First-principles data

Task: estimate the r²SCAN result for Ti2TaPtN in P4/mmm.
Answer: color coordinate L* 78, CIELAB a* 0.00, b* 2 and CIELAB chroma 2

Q: What does r²SCAN give for ScZrPTe in R3m, rhombohedral?
A: The color coordinate L* is 68, the CIELAB a* is 1, the b* is 0.00 and the CIELAB chroma is 1.

Task: estimate the r²SCAN result for Sc$_3$FePd$_2$ in P4/mmm, tetragonal.
Answer: color coordinate L* 75, CIELAB a* 4, b* 9 and CIELAB chroma 10

Q: What does r²SCAN give for NbPd4In in C2/m?
A: The color coordinate L* is 80, the CIELAB a* is 1, the b* is -1 and the CIELAB chroma is 1.

Task: estimate the r²SCAN result for ZrTa$_3$Nb$_4$ in P4/mmm, tetragonal.
Answer: color coordinate L* 73, CIELAB a* 9, b* -2 and CIELAB chroma 9

Task: estimate the r²SCAN result for RhGa$_2$ in Cmcm, orthorhombic.
Answer: color coordinate L* 74, CIELAB a* 0.00, b* -3 and CIELAB chroma 3

Task: estimate the r²SCAN result for CaPdAs in Pnma, orthorhombic.
Answer: color coordinate L* 56, CIELAB a* -3, b* -16 and CIELAB chroma 16

Task: estimate the r²SCAN result for MgRh$_5$Zn$_6$ in Immm, orthorhombic.
Answer: color coordinate L* 80, CIELAB a* 1, b* 5 and CIELAB chroma 5